V2NbC2 (C2/c)
functional: PET-OMat-S (machine-learned potential)
shear modulus (Hill average): 106.0 GPa
Young's modulus (Hill average): 274.1 GPa
Poisson's ratio (Hill average): 0.294
longitudinal speed of sound in a polycrystal: 7.534 km/s
transverse speed of sound in a polycrystal: 4.072 km/s
elastic Debye temperature: 601.7 K

Ga2AlB2Sb5 (#8)
functional: MACE-MPA-0 (machine-learned potential)
shear modulus (Hill average): 26.03 GPa
Young's modulus (Hill average): 68.37 GPa
Poisson's ratio (Hill average): 0.313
Vickers hardness (empirical estimate): 3.930 GPa
longitudinal speed of sound in a polycrystal: 4.218 km/s
transverse speed of sound in a polycrystal: 2.200 km/s

Hf3ZrCN3 (#25)
functional: PET-OMAD-S (machine-learned potential)
shear modulus (Hill average): 159.1 GPa
Young's modulus (Hill average): 393.3 GPa
Poisson's ratio (Hill average): 0.236
longitudinal speed of sound in a polycrystal: 6.171 km/s
transverse speed of sound in a polycrystal: 3.627 km/s
elastic Debye temperature: 527.5 K

RhCu2Al4 (#65)
functional: PET-OMat-S (machine-learned potential)
shear modulus (Hill average): 76.75 GPa
Young's modulus (Hill average): 191.0 GPa
Poisson's ratio (Hill average): 0.244
longitudinal speed of sound in a polycrystal: 6.418 km/s
transverse speed of sound in a polycrystal: 3.732 km/s
elastic Debye temperature: 505.0 K